First-principles data

Compound, Method, Remark, log10 of the upper limit to the rate constant in s⁻¹ at 300 °C in 100 Pa of N2
gas-phase reaction cyclo[CH(SiI3)CHCHCHCH] → Cp + SiI3, a collision-limit estimate on ωB97M(2)//PBE0-D3(BJ) with Lindemann falloff, not checked against measurements, -6.6